* interstitial Cu at the Σ5 (310)[001] symmetric tilt grain boundary in rock-salt TiN, interstitial site of lowest energy, 1 impurity atom per 0.57 nm²: r2SCAN (remark: not checked against measurements) energy change on segregation from an interstitial site in bulk TiN (negative if energetically favourable) -5.65 eV